Computed values

We ran r2SCAN ΔSCF on a nearest-neighbor O$_\text{N}$–O$_\text{N}$ pair in wurtzite AlN (charge -2, atom: Al with 1 O at 1.72 Å, 2 N at 1.90 to 1.91 Å and 1 Al at 2.53 Å, 1.7 Å from the defect) (remark: such values missed their lab check, which had only other elements) and found that its Al 2p core-level shift relative to the perfect crystal is -2.38 eV, its initial-state contribution to the Al 2p core-level shift relative to the perfect crystal is -1.98 eV and its core-hole screening component of the aluminum 2p XPS chemical shift vs. the defect-free crystal is -0.40 eV.
When F on O's site next to a vacancy of O in α-Al2O3 in R-3c (charge -1, atom: Al with 3 O at 1.96 to 2.12 Å and 1 Al at 2.46 Å, 1.2 Å from the defect) is calculated with PBEsol ΔSCF on r2SCAN geometries (remark: such values missed their lab check, which had only other elements), the Al 2p core-level shift relative to the perfect crystal is -2.44 eV.
When F$_\text{O}$ in rhombohedral LaAlO$_3$ in R$\bar{3}$c, no. 167 (charge +1, atom: Al with 5 O at 1.82 to 1.88 Å and 1 F at 2.02 Å, 2.0 Å from the defect) is calculated with PBEsol ΔSCF on r2SCAN geometries (remark: such values missed their lab check, which had only other elements), the Al 2p core-level shift relative to the perfect crystal is 0.39 eV.
When an Al atom (bonded to 5 O at 1.79 to 2.04 Å; 1.7 Å from the defect's centre; 2.0 Å into the amorphous Al2O3 from the interface) at an O vacancy (charge +2; 0.3 Å into the amorphous Al2O3 from the interface) in a stack of amorphous Al$_2$O$_3$ with an amorphous ZrO$_2$ overlayer is calculated with PBEsol ΔSCF on HSE06 geometries (remark: atoms' shifts narrowly missed their lab check; one small model of the interface; includes a wider rearrangement of the stack; atoms move off their sites; the defect has rebonded away from its first site; the frozen core made Al's shifts 12% off in test molecules; not converged with the cell's size), the Al 2p core-level shift (CLS) referenced to the same atom in the defect-free cell is 0.33 eV and the contribution of initial-state effects to the aluminum 2p XPS shift compared with the same atom without the defect is 0.34 eV.
When an Al atom (bonded to 4 O at 1.71 to 1.72 Å; 2.2 Å from the defect's centre; 1.5 Å into the amorphous Al2O3 from the interface) at an O vacancy (charge +2; 1.9 Å into the amorphous Al2O3 from the interface) in a stack of amorphous Al$_2$O$_3$ with an amorphous HfO$_2$ overlayer is calculated with HSE06 ΔSCF (remark: atoms' shifts narrowly missed their lab check; one small model of the interface; includes a wider rearrangement of the stack; the frozen core made Al's shifts 12% off in test molecules), the Al 2p core-level shift (CLS) referenced to the same atom in the defect-free cell is 0.31 eV.
When an Al atom (bonded to 4 O at 1.73 to 1.96 Å; 2.2 Å from the defect's centre; 1.7 Å into the amorphous Al2O3 from the interface) at an O vacancy (charge +2; 3.3 Å into the amorphous Al2O3 from the interface) in a stack of Al$_2$O$_3$/In$_{0.5}$Ga$_{0.5}$As(001) with the substrate ending in a cation plane is calculated with HSE06 ΔSCF (remark: atoms' shifts narrowly missed their lab check; one small model of the interface; the alloy is an ordered stand-in; the frozen core made Al's shifts 12% off in test molecules), the Al 2p BE shift (reference: mean peak position inside the amorphous Al$_2$O$_3$, defect absent) is 1.30 eV.
When a nearest-neighbor Al$_\text{Zn}$–F$_\text{i}$ pair in Ga1 In1 O4 Zn1 in P2/m, no. 10 (Ga and Zn ordered in rows, charge 0, atom: Al with 5 O at 1.79 to 2.15 Å and 1 F at 1.83 Å, part of the defect) is calculated with HSE06 ΔSCF on r2SCAN geometries (remark: such values missed their lab check, which had only other elements), the ΔE$_B$(Al 2p) relative to Al_Ga (q = 0) is -0.15 eV.
When an Al atom (bonded to 4 O at 1.81 to 1.99 Å and 1 N at 1.93 Å; 2.0 Å into the amorphous Al2O3 from the electrode's outer plane) in a stack of amorphous Al$_2$O$_3$ film with TiN(001) top and bottom electrodes is calculated with PBEsol ΔSCF on r2SCAN geometries (remark: atoms' shifts narrowly missed their lab check; one small model of the interface; the stack has a lower, rebuilt form; the shift's zero is unsure by a few tenths of an eV; the frozen core made Al's shifts 12% off in test molecules), the aluminum 2p binding energy minus its average over the amorphous Al$_2$O$_3$ region 3 to 5.5 Å away from the metal is -0.70 eV, the initial-state Al 2p CLS relative to the average line 3 to 5.5 Å into the amorphous Al$_2$O$_3$ from the metal is -0.26 eV and the final-state contribution to the Al 2p core-level shift relative to the mean line in amorphous Al$_2$O$_3$ 3 to 5.5 Å from the metal is -0.44 eV.
We ran HSE06 ΔSCF on an Al atom (bonded to 1 H at 1.66 Å and 5 O at 1.84 to 2.23 Å; bonded to the added H; 2.0 Å into the amorphous Al2O3 from the interface) at interstitial H (charge -1; 1.5 Å into the amorphous Al2O3 from the interface) in a stack of amorphous Al2O3 on amorphous SiO2 (remark: atoms' shifts narrowly missed their lab check; one small model of the interface; the frozen core made Al's shifts 12% off in test molecules) and found that its Al 2p core-level shift (CLS) referenced to the same atom in the defect-free cell is -0.93 eV.
When an Al atom (bonded to 3 O at 1.74 to 1.85 Å and 1 Al at 2.65 Å; 1.6 Å from the defect's centre; 4.6 Å into the amorphous Al2O3 from the interface at the Ga face (0001) of GaN) at an O vacancy (charge 0; 4.8 Å into the amorphous Al2O3 from the interface at the Ga face (0001) of GaN) in a stack of Al$_2$O$_3$-on-GaN heterostructure with (0001) substrate orientation is calculated with r2SCAN ΔSCF on HSE06 geometries (remark: atoms' shifts narrowly missed their lab check; one small model of the interface; the glass has partly ordered; the frozen core made Al's shifts 12% off in test molecules), the Al 2p BE shift (reference: mean peak position inside the amorphous Al$_2$O$_3$, defect absent) is -1.03 eV.
We ran HSE06 ΔSCF on an Al atom (bonded to 6 O at 1.85 to 2.04 Å; 2.5 Å into the amorphous Al2O3 from the interface) in a stack of amorphous InGaZnO$_4$ with an amorphous Al$_2$O$_3$ overlayer (remark: atoms' shifts narrowly missed their lab check; one small model of the interface; the frozen core made Al's shifts 12% off in test molecules) and found that its core-level shift (CLS) of Al 2p from its mean binding energy at interior sites of the amorphous Al$_2$O$_3$ is -0.16 eV.
We ran HSE06 ΔSCF on an Al atom (bonded to 4 O at 1.74 to 1.96 Å; 1.7 Å from the defect's centre; 3.4 Å into the amorphous Al2O3 from the interface) at an O vacancy (charge 0; 5.1 Å into the amorphous Al2O3 from the interface) in a stack of amorphous Al2O3 on amorphous InGaZn4O7 (remark: atoms' shifts narrowly missed their lab check; one small model of the interface; the frozen core made Al's shifts 12% off in test molecules) and found that its Al 2p core-level shift (CLS) referenced to the same atom in the defect-free cell is -0.57 eV.